When a Zn atom (bonded to 5 O; 3.97 Å from the defect) at interstitial H (charge -1; as a hydroxyl; nearest metals Ga at 2.3 Å, Ga at 2.4 Å, Zn at 2.4 Å, In at 2.6 Å and Zn at 2.7 Å) in amorphous InGaZnO4 is calculated with HSE06 on r2SCAN geometries (remark: such values missed their lab check; a learned potential made the glass; it may ionize in a larger cell; metals trap two of the electrons, and in HSE06 such forms are almost never as stable as charge +1; includes a lasting rearrangement of the glass; the sign means little, as η is near 1), the electric quadrupole interaction constant C_Q(⁶⁷Zn) is -12.0 MHz.